DFT results

Q: What does ωB97X-D3(BJ) give for the gas-phase protolysis SiH(N(CH3)2)3 + HCOOH → SiH(N(CH3)2)2(OCHO) + HN(CH3)2?
A: The change in entropy from reactants to products at 298 K and 1 bar is 10.2 J/(mol K) and the reaction zero-point energy change ΔE_ZPE is 3.3 kJ mol⁻¹.

Task: estimate the ωB97X-D3(BJ) result for the gas-phase protolysis GaF3 + CH3C(O)OH → Ga(CH3C(O)O)F2 + HF.
Answer: change in entropy from reactants to products at 298 K and 1 bar -29.7 J/(mol K) and reaction zero-point energy change ΔE_ZPE -6.3 kJ mol⁻¹

Q: What does ωB97X-D3(BJ) (ωB97X-V for some structures) give for the oxidative addition Ru(C6H6)(g) + CH4(g) → RuH(C6H6)(CH3)(g)?
A: The change in entropy from reactants to products at 298 K and 1 bar is -131.4 J/(mol K) and the reaction zero-point energy change ΔE_ZPE is 1.9 kJ mol⁻¹.

Task: estimate the ωB97X-D3(BJ) result for the gas-phase reaction MoO2BrI + HI → MoO2I2 + HBr.
Answer: change in entropy from reactants to products at 298 K and 1 bar -6.4 J/(mol K) and reaction zero-point energy change ΔE_ZPE 1.3 kJ mol⁻¹

Task: estimate the ωB97X-D3(BJ) result for the gas-phase addition OsO4 + HBr → OsO3(OH)Br.
Answer: change in entropy from reactants to products at 298 K and 1 bar -125.5 J/(mol K) and reaction zero-point energy change ΔE_ZPE 16.6 kJ mol⁻¹

Q: What does ωB97X-D3(BJ) give for the gas-phase reaction Zr(CH3O)Cl3 + CH3OH → Zr(CH3O)2Cl2 + HCl?
A: The change in entropy from reactants to products at 298 K and 1 bar is -8.9 J/(mol K) and the reaction zero-point energy change ΔE_ZPE is -11.2 kJ mol⁻¹.

Task: estimate the ωB97X-D3(BJ) result for the gas-phase ligand-exchange reaction Mo(CH3)2F4 + Al(CH3)3 → Mo(CH3)3F3 + Al(CH3)2F.
Answer: change in entropy from reactants to products at 298 K and 1 bar 2.7 J/(mol K) and reaction zero-point energy change ΔE_ZPE 5.7 kJ mol⁻¹

Q: What does ωB97X-D3(BJ) give for Cu(acac)2 + O → Cu(CH3C(O)CHC(CH2)O)(acac) + OH in the gas phase (acac: acetylacetonate)?
A: The change in entropy from reactants to products at 298 K and 1 bar is 28.5 J/(mol K) and the reaction zero-point energy change ΔE_ZPE is -12.7 kJ mol⁻¹.

Task: estimate the ωB97X-D3(BJ) result for the abstraction SiCl(CH3)3(g) + OH(g) → SiCl(CH2)(CH3)2(g) + H2O(g).
Answer: change in entropy from reactants to products at 298 K and 1 bar 23.0 J/(mol K) and reaction zero-point energy change ΔE_ZPE -2.3 kJ mol⁻¹

Q: What does ωB97X-D3(BJ) give for the gas-phase reaction EtCpRh(CO)2 + PH3 → Rh(PH2)(CO)2 + EtCpH (EtCpH: 1-ethylcyclopentadiene)?
A: The change in entropy from reactants to products at 298 K and 1 bar is 43.6 J/(mol K) and the reaction zero-point energy change ΔE_ZPE is 4.4 kJ mol⁻¹.

Q: What does ωB97X-D3(BJ) give for the gas-phase ligand exchange Co(tmeda)Cl2 + SiH2Cl2 → CoH(tmeda)Cl + SiHCl3 (tmeda: tetramethylethylenediamine)?
A: The change in entropy from reactants to products at 298 K and 1 bar is 6.1 J/(mol K) and the reaction zero-point energy change ΔE_ZPE is -5.9 kJ mol⁻¹.

Q: What does ωB97X-D3(BJ) give for the gas-phase ligand-exchange reaction SnCl2 + Ga(CH3)3 → Sn(CH3)Cl + Ga(CH3)2Cl?
A: The change in entropy from reactants to products at 298 K and 1 bar is 7.6 J/(mol K) and the reaction zero-point energy change ΔE_ZPE is 1.1 kJ mol⁻¹.

Task: estimate the ωB97X-D3(BJ) result for the bimolecular gas-phase insertion step SiHCl + TiI4 → Ti(SiHClI)I3.
Answer: change in entropy from reactants to products at 298 K and 1 bar -151.0 J/(mol K) and reaction zero-point energy change ΔE_ZPE 9.7 kJ mol⁻¹

Task: estimate the ωB97X-D3(BJ) result for the gas-phase ligand exchange ScCl3 + Si(CH3)3(N(CH3)2) → Sc(N(CH3)2)Cl2 + SiCl(CH3)3.
Answer: change in entropy from reactants to products at 298 K and 1 bar -0.3 J/(mol K) and reaction zero-point energy change ΔE_ZPE -0.9 kJ mol⁻¹

Q: What does ωB97X-D3(BJ) give for the gas-phase ligand exchange Ti(CH3)2Cp2 + Si2H6 → TiH(CH3)Cp2 + CH3SiH2SiH3?
A: The change in entropy from reactants to products at 298 K and 1 bar is 33.8 J/(mol K) and the reaction zero-point energy change ΔE_ZPE is -1.0 kJ mol⁻¹.

Task: estimate the ωB97X-D3(BJ) result for gas-phase V(N(CH3)2)4 + CH3 -> V(CH3NCH2)(N(CH3)2)3 + CH4 (remark: a ground state's spin is unsure).
Answer: change in entropy from reactants to products at 298 K and 1 bar 20.0 J/(mol K) and reaction zero-point energy change ΔE_ZPE 5.3 kJ mol⁻¹

Task: estimate the ωB97X-D3(BJ) result for the abstraction In(CH3)3(g) + CF3(g) → In(CH2)(CH3)2(g) + CHF3(g).
Answer: change in entropy from reactants to products at 298 K and 1 bar 0.7 J/(mol K) and reaction zero-point energy change ΔE_ZPE 1.3 kJ mol⁻¹

Q: What does PBE0-D3(BJ) give for the gas-phase reaction LaCp2(OH) → LaCp2 + OH (remark: not checked against measurements)?
A: The ΔS(298 K, 1 bar) for the reaction is 143 J/(mol K).

Task: estimate the ωB97X-D3(BJ) result for the gas-phase ligand-exchange reaction Ta(CH3)3I2 + Al(CH3)3 → Ta(CH3)4I + Al(CH3)2I.
Answer: change in entropy from reactants to products at 298 K and 1 bar 22.9 J/(mol K) and reaction zero-point energy change ΔE_ZPE -0.1 kJ mol⁻¹

Task: estimate the ωB97X-D3(BJ) result for the gas-phase ligand-exchange reaction Sc(C2H5)2Cl + Zn(C2H5)2 → Sc(C2H5)3 + Zn(C2H5)Cl.
Answer: change in entropy from reactants to products at 298 K and 1 bar -1.1 J/(mol K) and reaction zero-point energy change ΔE_ZPE -3.5 kJ mol⁻¹

Q: What does ωB97X-D3(BJ) give for the gas-phase ligand exchange Rh(EtCp)(cod) + AlCl3 → Rh(cod)Cl + Al(EtCp)Cl2 (cod: 1,5-cyclooctadiene)?
A: The change in entropy from reactants to products at 298 K and 1 bar is 32.0 J/(mol K) and the reaction zero-point energy change ΔE_ZPE is 0.1 kJ mol⁻¹.

Task: estimate the ωB97X-D3(BJ) result for the gas-phase reaction Rh(CH2CHCH2)3 + PH3 → Rh(CH2CHCH2)2(PH2) + CH3CHCH2.
Answer: change in entropy from reactants to products at 298 K and 1 bar 42.6 J/(mol K) and reaction zero-point energy change ΔE_ZPE 4.8 kJ mol⁻¹

Q: What does ωB97X-D3(BJ) give for the gas-phase ligand-exchange reaction TaHI4 + AlH3 → TaH2I3 + AlH2I?
A: The change in entropy from reactants to products at 298 K and 1 bar is 24.2 J/(mol K) and the reaction zero-point energy change ΔE_ZPE is 5.2 kJ mol⁻¹.

Task: estimate the ωB97X-D3(BJ) result for the oxidative addition RhCl(PF3)(g) + CH3OH(g) → RhH(CH3O)Cl(PF3)(g).
Answer: change in entropy from reactants to products at 298 K and 1 bar -169.0 J/(mol K) and reaction zero-point energy change ΔE_ZPE -1.3 kJ mol⁻¹

Q: What does ωB97X-D3(BJ) give for the ligand-exchange reaction NbBr5 + Al(N(CH3)2)3 → Nb(N(CH3)2)Br4 + Al(N(CH3)2)2Br in the gas phase?
A: The change in entropy from reactants to products at 298 K and 1 bar is 31.0 J/(mol K) and the reaction zero-point energy change ΔE_ZPE is 1.3 kJ mol⁻¹.

Q: What does ωB97X-D3(BJ) give for the gas-phase reaction Al(N(CH3)2)3 + Br → Al(CH3NCH2)(N(CH3)2)2 + HBr?
A: The change in entropy from reactants to products at 298 K and 1 bar is 46.1 J/(mol K) and the reaction zero-point energy change ΔE_ZPE is -20.5 kJ mol⁻¹.

Q: What does ωB97X-D3(BJ) give for the gas-phase protolysis SiH(CH3)3 + HBr → SiBr(CH3)3 + H2?
A: The change in entropy from reactants to products at 298 K and 1 bar is -26.2 J/(mol K) and the reaction zero-point energy change ΔE_ZPE is -7.4 kJ mol⁻¹.

Task: estimate the ωB97X-D3(BJ) (ωB97X-V for some structures) result for the gas-phase abstraction step [Ni(dmap)2] + OH → [Ni(CH3N(CH2)CH2CH(CH3)O)(dmap)] + H2O (dmap: 1-dimethylamino-2-propoxide) (remark: spin-contaminated).
Answer: change in entropy from reactants to products at 298 K and 1 bar 32.7 J/(mol K) and reaction zero-point energy change ΔE_ZPE -6.4 kJ mol⁻¹

Q: What does ωB97X-D3(BJ) give for the bimolecular gas-phase insertion step SiHCl + SiH2I2 → SiH2ISiHClI?
A: The change in entropy from reactants to products at 298 K and 1 bar is -159.9 J/(mol K) and the reaction zero-point energy change ΔE_ZPE is 9.5 kJ mol⁻¹.

Task: estimate the ωB97X-D3(BJ) result for WO2Cl2(g) + CH3CH(CH3)OH(g) → WO2(CH3CH(CH3)O)Cl(g) + HCl(g).
Answer: change in entropy from reactants to products at 298 K and 1 bar -26.8 J/(mol K) and reaction zero-point energy change ΔE_ZPE -10.3 kJ mol⁻¹

Q: What does ωB97X-D3(BJ) give for the gas-phase ligand-exchange reaction W(CH3)F5 + Al(CH3)3 → W(CH3)2F4 + Al(CH3)2F?
A: The change in entropy from reactants to products at 298 K and 1 bar is -5.9 J/(mol K) and the reaction zero-point energy change ΔE_ZPE is 5.6 kJ mol⁻¹.

Task: estimate the ωB97X-D3(BJ) result for the gas-phase protolysis Ni(tmeda)Cl2 + (CH3)2NNH2 → Ni(CH3N(CH3)NH)(tmeda)Cl + HCl (tmeda: tetramethylethylenediamine) (remark: a ground state's spin is unsure).
Answer: change in entropy from reactants to products at 298 K and 1 bar -30.3 J/(mol K) and reaction zero-point energy change ΔE_ZPE -17.1 kJ mol⁻¹